Relaxed structures from a DFT study of the etch step (*Br)(*SH)2ZnBr → the surface without it + ZnBr2(g) (ZnBr2 leaving; once the site has reacted with 2 HBr) on bare zinc-blende ZnS(110)

They can include metastable forms and reference structures, such as a clean host or a free molecule. Learned potentials proposed many of the starting structures, and made any amorphous part.

A slab (Br2H2S30Zn30), relaxed in r2SCAN+rVV10 with the first 24 atoms held:
64
Lattice="11.3905 0 0 0 10.7391 0 0 0 22.5" pbc="T T F"
S 1.898 3.935 6
S 5.695 3.935 6.001
S 9.492 3.935 6
S 1.898 9.304 6
S 5.695 9.304 6.001
S 9.492 9.304 6
Zn 0 5.002 6.551
Zn 3.797 5.002 6.551
Zn 7.594 5.002 6.551
Zn 0 10.372 6.551
Zn 3.797 10.372 6.551
Zn 7.594 10.372 6.551
S 0 1.351 8.039
S 3.797 1.351 8.039
S 7.594 1.351 8.039
Zn 1.899 2.705 7.959
Zn 5.695 2.704 7.959
Zn 9.492 2.705 7.959
S 0 6.721 8.039
S 3.797 6.72 8.039
S 7.594 6.72 8.039
Zn 1.899 8.074 7.959
Zn 5.695 8.073 7.959
Zn 9.492 8.074 7.959
Zn 7.595 0.017 9.934
Zn 11.389 0.017 9.934
S 1.902 3.974 9.948
S 5.692 3.974 9.948
S 9.492 4.014 9.915
Zn 0.02 5.346 9.925
Zn 3.797 5.323 9.925
Zn 7.574 5.345 9.925
S 1.906 9.416 9.893
S 5.687 9.415 9.893
S 9.492 9.387 9.941
Zn 3.797 0.108 10.028
Zn 1.929 7.994 11.694
Zn 5.664 7.994 11.694
S 0.031 1.412 11.803
S 7.563 1.411 11.803
S 0 6.71 11.827
S 3.797 6.68 11.813
S 7.594 6.711 11.828
Zn 9.492 2.737 11.883
Zn 9.492 8.05 11.866
S 3.796 1.183 12.016
Zn 2.079 2.688 11.968
Zn 5.515 2.687 11.967
Zn 0.034 4.959 13.315
Zn 7.559 4.96 13.315
Zn 7.738 10.5 13.269
Zn 11.246 10.5 13.269
Zn 3.797 5.268 13.695
S 1.813 9.314 13.71
S 5.781 9.315 13.71
S 9.492 3.944 13.844
S 1.929 3.958 13.877
S 5.665 3.958 13.877
S 9.492 9.278 13.887
H 1.215 8.342 14.425
H 6.379 8.342 14.425
Zn 3.797 9.295 15.152
Br 3.797 6.922 15.641
Br 3.796 0.252 16.642

A slab (Br2H2S30Zn30), relaxed in r2SCAN+rVV10 with the first 24 atoms held:
64
Lattice="11.3905 0 0 0 10.7391 0 0 0 22.5" pbc="T T F"
S 1.898 3.935 6
S 5.695 3.935 6.001
S 9.492 3.935 6
S 1.898 9.304 6
S 5.695 9.304 6.001
S 9.492 9.304 6
Zn 0 5.002 6.551
Zn 3.797 5.002 6.551
Zn 7.594 5.002 6.551
Zn 0 10.372 6.551
Zn 3.797 10.372 6.551
Zn 7.594 10.372 6.551
S 0 1.351 8.039
S 3.797 1.351 8.039
S 7.594 1.351 8.039
Zn 1.899 2.705 7.959
Zn 5.695 2.704 7.959
Zn 9.492 2.705 7.959
S 0 6.721 8.039
S 3.797 6.72 8.039
S 7.594 6.72 8.039
Zn 1.899 8.074 7.959
Zn 5.695 8.073 7.959
Zn 9.492 8.074 7.959
Zn 11.362 0.008 9.94
S 1.897 4.029 9.904
S 5.706 3.983 9.947
S 9.469 3.992 9.95
Zn 11.35 5.349 9.911
Zn 3.835 5.354 9.913
Zn 7.579 5.384 9.949
S 1.9 9.412 9.9
S 5.714 9.384 9.914
S 9.488 9.376 9.927
Zn 3.84 0.008 9.961
Zn 7.598 0.033 9.983
Zn 1.953 2.622 11.745
Zn 1.902 8.01 11.737
S 11.38 1.378 11.843
S 7.554 6.731 11.843
S 11.367 6.736 11.789
S 3.835 6.767 11.771
S 3.826 1.324 11.859
S 7.598 1.256 11.918
Zn 5.758 2.652 11.924
Zn 9.404 2.673 11.929
Zn 9.417 8.121 11.914
Zn 5.713 8.232 11.952
Zn 4.039 5.097 13.237
Zn 7.603 5.018 13.341
Zn 11.205 5.066 13.27
Zn 11.165 10.432 13.341
S 1.946 4.145 13.617
S 1.895 9.488 13.566
Zn 4.023 0.122 13.896
S 5.737 3.899 13.903
S 9.477 3.903 13.913
S 9.452 9.205 13.91
S 5.65 9.311 13.927
Zn 7.568 10.618 13.969
H 2.178 3.126 14.561
H 1.739 8.678 14.628
Br 3.139 1.49 15.606
Br 7.682 1.341 15.76

A slab (Br2H2S30Zn30), relaxed in r2SCAN+rVV10 with the first 24 atoms held:
64
Lattice="11.3905 0 0 0 10.7391 0 0 0 22.5" pbc="T T F"
S 1.898 3.935 6
S 5.695 3.935 6.001
S 9.492 3.935 6
S 1.898 9.304 6
S 5.695 9.304 6.001
S 9.492 9.304 6
Zn 0 5.002 6.551
Zn 3.797 5.002 6.551
Zn 7.594 5.002 6.551
Zn 0 10.372 6.551
Zn 3.797 10.372 6.551
Zn 7.594 10.372 6.551
S 0 1.351 8.039
S 3.797 1.351 8.039
S 7.594 1.351 8.039
Zn 1.899 2.705 7.959
Zn 5.695 2.704 7.959
Zn 9.492 2.705 7.959
S 0 6.721 8.039
S 3.797 6.72 8.039
S 7.594 6.72 8.039
Zn 1.899 8.074 7.959
Zn 5.695 8.073 7.959
Zn 9.492 8.074 7.959
Zn 11.373 0.017 9.943
S 1.893 3.998 9.921
S 5.706 3.988 9.937
Zn 3.813 5.331 9.89
Zn 11.358 5.343 9.914
Zn 7.587 5.381 9.942
S 1.904 9.428 9.902
S 5.706 9.405 9.889
S 9.495 9.382 9.931
Zn 3.839 0.049 10.018
Zn 7.603 0.026 9.968
S 9.472 3.984 9.952
S 3.769 6.779 11.701
Zn 2.007 2.589 11.779
S 11.338 6.727 11.793
S 7.544 6.755 11.814
Zn 1.854 8.068 11.77
S 7.589 1.266 11.898
S 0.013 1.375 11.857
Zn 5.725 2.667 11.902
Zn 9.423 2.653 11.916
Zn 9.414 8.131 11.92
Zn 5.644 8.203 11.872
S 3.86 1.275 11.989
Zn 3.985 5.171 13.208
Zn 11.174 5.049 13.269
Zn 7.581 5.054 13.306
Zn 11.275 10.394 13.327
S 1.919 4.172 13.617
S 1.882 9.351 13.704
Zn 7.536 10.476 13.785
S 9.426 3.894 13.904
S 5.691 3.982 13.854
S 5.63 9.175 13.884
S 9.476 9.259 13.914
Zn 4.583 0.42 14.3
H 1.371 8.41 14.52
H 2.142 3.168 14.574
Br 6.761 1.219 15.538
Br 2.907 1.448 15.634

A slab (Br2H2S30Zn30), relaxed in r2SCAN+rVV10 with the first 24 atoms held:
64
Lattice="11.3905 0 0 0 10.7391 0 0 0 25" pbc="T T F"
S 1.898 3.935 6
S 5.695 3.935 6.001
S 9.492 3.935 6
S 1.898 9.304 6
S 5.695 9.304 6.001
S 9.492 9.304 6
Zn 0 5.002 6.551
Zn 3.797 5.002 6.551
Zn 7.594 5.002 6.551
Zn 0 10.372 6.551
Zn 3.797 10.372 6.551
Zn 7.594 10.372 6.551
S 0 1.351 8.039
S 3.797 1.351 8.039
S 7.594 1.351 8.039
Zn 1.899 2.705 7.959
Zn 5.695 2.704 7.959
Zn 9.492 2.705 7.959
S 0 6.721 8.039
S 3.797 6.72 8.039
S 7.594 6.72 8.039
Zn 1.899 8.074 7.959
Zn 5.695 8.073 7.959
Zn 9.492 8.074 7.959
Zn 7.594 0.017 9.934
Zn 11.389 0.017 9.934
S 1.902 3.974 9.949
S 5.692 3.974 9.949
S 9.492 4.014 9.915
Zn 0.02 5.346 9.925
Zn 3.797 5.323 9.924
Zn 7.574 5.345 9.925
S 1.906 9.416 9.893
S 5.687 9.415 9.893
S 9.492 9.386 9.941
Zn 3.797 0.108 10.028
Zn 1.929 7.994 11.694
Zn 5.664 7.994 11.694
S 0.031 1.412 11.803
S 7.563 1.412 11.803
S 0 6.71 11.827
S 3.797 6.68 11.813
S 7.594 6.711 11.828
Zn 9.492 2.737 11.883
Zn 9.492 8.049 11.866
S 3.796 1.183 12.016
Zn 2.079 2.688 11.968
Zn 5.515 2.688 11.968
Zn 0.034 4.96 13.315
Zn 7.559 4.96 13.315
Zn 7.739 10.5 13.269
Zn 11.245 10.501 13.269
Zn 3.797 5.269 13.695
S 1.812 9.314 13.709
S 5.781 9.315 13.709
S 9.492 3.944 13.844
S 1.929 3.959 13.878
S 5.665 3.958 13.878
S 9.492 9.278 13.887
H 1.215 8.342 14.426
H 6.378 8.342 14.425
Zn 3.796 9.298 15.148
Br 3.797 6.925 15.639
Br 3.797 0.255 16.639

A slab (H2S30Zn29), relaxed in r2SCAN+rVV10 with the first 24 atoms held:
61
Lattice="11.3905 0 0 0 10.7391 0 0 0 25" pbc="T T F"
S 1.898 3.935 6
S 5.695 3.935 6.001
S 9.492 3.935 6
S 1.898 9.304 6
S 5.695 9.304 6.001
S 9.492 9.304 6
Zn 0 5.002 6.551
Zn 3.797 5.002 6.551
Zn 7.594 5.002 6.551
Zn 0 10.372 6.551
Zn 3.797 10.372 6.551
Zn 7.594 10.372 6.551
S 0 1.351 8.039
S 3.797 1.351 8.039
S 7.594 1.351 8.039
Zn 1.899 2.705 7.959
Zn 5.695 2.704 7.959
Zn 9.492 2.705 7.959
S 0 6.721 8.039
S 3.797 6.72 8.039
S 7.594 6.72 8.039
Zn 1.899 8.074 7.959
Zn 5.695 8.073 7.959
Zn 9.492 8.074 7.959
Zn 0.001 0 9.925
Zn 7.592 0 9.925
S 1.903 3.984 9.947
S 5.691 3.984 9.947
S 9.492 4.011 9.925
Zn 3.797 5.348 9.922
Zn 0.018 5.353 9.923
Zn 7.576 5.352 9.923
S 1.909 9.4 9.907
S 5.684 9.4 9.907
S 9.492 9.374 9.936
Zn 3.797 0.09 10.019
S 0.012 1.366 11.81
S 7.582 1.366 11.809
S 0.014 6.723 11.818
S 3.797 6.723 11.826
S 7.58 6.723 11.818
Zn 1.915 8.083 11.808
Zn 5.678 8.083 11.808
Zn 2.025 2.625 11.914
Zn 5.569 2.625 11.914
Zn 9.492 2.701 11.879
Zn 9.492 8.045 11.875
S 3.797 1.2 11.989
Zn 0.012 4.967 13.265
Zn 3.797 4.976 13.289
Zn 7.582 4.968 13.265
Zn 7.671 10.396 13.257
Zn 11.313 10.396 13.257
S 9.492 3.935 13.837
S 1.896 9.385 13.78
S 5.698 9.386 13.78
S 1.9 3.93 13.853
S 5.693 3.93 13.853
S 9.492 9.264 13.874
H 1.295 8.417 14.502
H 6.298 8.419 14.502
